First-principles data

r²SCAN gives AgCu2GaTe4 (space group I-42m) an a of 6.101 angstrom, a unit-cell edge length c of 11.83 angstrom, a density of 6.147 g/cm³, an average distance from each atom to its closest neighbor of 2.585 angstrom, a d_min(Te–first shell) of 2.553 angstrom and a maximum first-shell bond length around tellurium of 2.729 angstrom.
r²SCAN predicts that Ba2IrAu (space group R3m) (+2.4% biaxial strain in the (0001) plane) has an a of 4.707 angstrom, a unit-cell edge length c of 25.15 angstrom, a density of 6.854 g/cm³, an average distance from each atom to its closest neighbor of 3.037 angstrom, a d_min(Au–first shell) of 2.717 angstrom and a maximum first-shell bond length around gold of 2.717 angstrom.